r²SCAN + SOC predicts that monoclinic Ba2GeTe2S2 in P2_1/m has a valence-band spin splitting of 0.00 meV, a coefficient α of the SOC-induced valence-band spin splitting of 0.00 eV Å, a conduction-electron spin splitting of 0.00 meV and a spin-splitting strength α in the conduction band of 0.00 eV Å.